DFT results

formula  theory  remark  E_f (RPA) [eV/atom]
cubic antiperovskite Mn3AgN  the RPA on formation and cohesion (on r2SCAN's orbitals)  from α-Mn  -0.23